DFT (r2SCAN) predicts that monoclinic Ba4SiGeS4Se4 [Pm] (+0.75% uniaxial strain along [010]) (remark: without LO-TO splitting) has a maximum zone-center phonon frequency (no LO-TO splitting) of 517 cm-1.
DFT (r2SCAN) predicts that orthorhombic GeSi4C [Imm2] (on the lattice of SnSi4C) has a density of electronic states g(E) within roughly 0.2 eV on either side of the Fermi level of 0.026 states/eV per atom.